{"compound": "CuS", "space_group": "P42/mmc, no. 131", "method": "BLYP", "remark": "doubtful: it includes the strain energy of another functional's geometry", "E_form [eV atom⁻¹]": -0.1, "observed": "CuS (covellite, P63/mmc): formation enthalpy -53.1 kJ/mol (298.15 K)"}
{"compound": "NaAg4Sb2", "space_group": "R-3m, no. 166", "system": "-1.5% axial strain in the [1-100] direction", "method": "rev-vdW-DF2", "theoretical band gap [eV]": 0.0}
{"compound": "GeSiC2", "space_group": "P63mc, no. 186", "method": "PET-MAD-S 1.6 (machine-learned potential)", "C44 [GPa]": 142.9}
{"compound": "LiInO2", "space_group": "P4/mmm, no. 123", "method": "DFT-PBE", "mean atomic volume [Å^3/atom]": 11}
{"compound": "SnS2", "space_group": "Fd-3m, no. 227", "system": "(001)-plane biaxial strain: +2.25%", "method": "DFT-PBE", "remark": "doubtful", "hole effective mass m_h* harmonically averaged over directions [m0]": 1.029}
{"compound": "Li2Cr3VO8", "space_group": "C2/m, no. 12", "method": "PBE+U", "E_form [eV atom⁻¹]": -2.4}
{"compound": "ScCu3Se3", "space_group": "R-3, no. 148", "system": "(0001)-plane biaxial strain: +3%", "method": "DFT-r2SCAN", "elastic strain energy [meV atom⁻¹]": 12.93, "direction-averaged in-plane stress σ_ip (positive for tension) [GPa]": 3.673}
{"compound": "CsRbTeI6", "space_group": "F-43m, no. 216", "system": "+1.5% axial strain in the [001] direction", "method": "DFT-HSE06", "theoretical band gap [eV]": 1.8}